DFT results

compound	space group	system	theory	remark	formation energy [eV per atom]
ScBiO3	Cm	-	r²SCAN	doubtful: it includes the strain energy of another functional's geometry	-2.49
Ag2CoSnO4	C2/m	FM state	r²SCAN	doubtful: it includes the strain energy of another functional's geometry	-1.12
Y2Sc3N5	C2/m	-	GGA-PBEsol	-	-1.96
ordered W0.5Mo0.5S2	-	ultrathin sheet	GGA-PBE	-	-0.72
MoNi3	Pmmn	-	r²SCAN	-	-0.06
AlB3N4	P-6m2	-	PET-OMat-S+D3(BJ) (machine-learned potential)	-	-0.64
Cr2Co3O8	Cmce	-	PBE+U	-	-1.53
Ni2Sn	P63/mmc	-	LDA	-	-0.09